Calculations on SiO2 (space group P3_121) (alpha-quartz lattice, isotropic in-plane tensile strain on (0001), stress-free in the perpendicular direction) with HSE06 on r2SCAN geometries (remark: not checked against measurements; in r2SCAN an instability sets in before the peak) yield an ideal biaxial strength (estimated at r2SCAN's peak strain) of 58.6 GPa.

Calculations on W (space group Im-3m) (in biaxial tension in (111), equal strains in the plane, free along its normal) with DFT-r2SCAN (remark: not checked against measurements; in r2SCAN an instability sets in before the peak) yield an ideal biaxial strength (first peak of the true stress) of 52.8 GPa, an engineering biaxial strain at the peak stress of 20 % and a ratio of the ideal strength to the biaxial modulus of 0.092.

With DFT-r2SCAN, we obtain for Ge (space group Fd-3m) ((110) equi-biaxial tensile straining with free Poisson relaxation perpendicular to the plane) (remark: not checked against measurements) an ideal biaxial strength (first peak of the true stress) of 12.3 GPa, an engineering biaxial strain at the peak stress of 16 % and a ratio of the ideal strength to the biaxial modulus of 0.073.

With DFT-PBEsol, we obtain for Ta (space group Im-3m) ((111) equi-biaxial tensile straining with free Poisson relaxation perpendicular to the plane) (remark: not checked against measurements; in r2SCAN an instability sets in before the peak) an ideal biaxial strength (first peak of the true stress) of 36.3 GPa and an engineering biaxial strain at the peak stress of 26 %.

With DFT-r2SCAN, we obtain for Al (space group Fm-3m) ((110) equi-biaxial tensile straining with free Poisson relaxation perpendicular to the plane) (remark: not checked against measurements; in r2SCAN an instability sets in before the peak) an ideal biaxial strength (first peak of the true stress) of 12.6 GPa, an engineering biaxial strain at the peak stress of 18 % and a ratio of the ideal strength to the biaxial modulus of 0.076.

Calculations on NiSi (space group Pnma) (MnP prototype, b < a < c setting, isotropic in-plane tensile strain in (010), perpendicular direction free to relax) with RPBE (remark: not checked against measurements; the functionals may not fail in the same way; not well converged with the k-mesh, so an early peak may not be real) yield an ideal biaxial strength (first peak of the true stress) of 1.86 GPa and an engineering biaxial strain at the peak stress of 1.7 %.

Calculations on CoSi2 (space group Fm-3m) (CaF2 prototype, biaxial strain ε_xx = ε_yy > 0 with σ_zz = 0, z normal to (111)) with RPBE (remark: not checked against measurements; in r2SCAN an instability sets in before the peak) yield an ideal biaxial strength (first peak of the true stress) of 27.9 GPa and an engineering biaxial strain at the peak stress of 20 %.

With HSE06 on r2SCAN geometries, we obtain for AlN (space group P6_3mc) (B4 structure, biaxial tension with ε_xx = ε_yy and σ_zz = 0, z ⊥ (11-20)) (remark: not checked against measurements) an ideal biaxial strength (estimated at r2SCAN's peak strain) of 42.6 GPa.